Within PET-OMat-S (machine-learned potential), trigonal Ba1 Cd2 P2 [P-3m1] (on the lattice of BaCd2As2) is found to have a K0 of 33 GPa.

TlY2CuS4 [Cmcm] was studied in PBEsol, where its crystal density equals 5.407 g/cc, its mean NN distance equals 2.552 Å, its a equals 3.894 Å, its lattice parameter b equals 13.39 Å, its c equals 13.53 Å and its average nearest-neighbor distance at the 6-coordinate Tl site equals 3.160 Å.

Cu3Mn3AsSb2 [P3m1] was studied in PBEsol, where its magnetic moment equals 1.43 μ_B/atom.

Within r²SCAN, NiCu [P-6m2] (remark: doubtful) is found to have a density of electronic states g(E) within roughly 0.2 eV on either side of the Fermi level of 0.781 states/eV per atom.

Within AM05, rhombohedral Sb [R-3m] (remark: doubtful: the k-mesh, or the interpolation on it, may be too coarse) is found to have a density of electronic states g(E) within roughly 0.4 eV on either side of the Fermi level of 0.196 states/eV per atom.

Within PW91, ZrNi4Zn [F-43m] (-1.6% uniaxial strain along [001]) is found to have a density of electronic states g(E) within roughly 0.2 eV on either side of the Fermi level of 0.606 states/eV per atom.

Within PBEsol, tetragonal Te5 Tl2 [I4/m] (remark: without LO-TO splitting) is found to have an ω_max(Γ) of 151 cm^-1.

Within rev-vdW-DF2, rhombohedral Hf3 N5 Ti2 [R-3m] is found to have a density of electronic states g(E) within roughly 0.2 eV on either side of the Fermi level of 0.356 states/eV per atom.

Within HSE06@PBE, orthorhombic Al1 As1 In3 P3 [Aem2] is found to have a calculated minimum direct energy gap of 1.643 eV.

Within RPBE, rhombohedral O6 Sc2 Ti1 Zn1 [R3] is found to have a directionally averaged hole effective mass (harmonic mean) of 1.605 m_e.

tetragonal Ca1 Li4 N2 [I41/amd] (+2.4% biaxial strain in the (001) plane) was studied in SevenNet-l3i5 (machine-learned potential), where its atomic volume equals 13.5 Å³ per atom.

Within r²SCAN, monoclinic Ag1 Cu1 Pd1 Sn1 [Pm] is found to have an atomic volume of 16.3 Å³ per atom.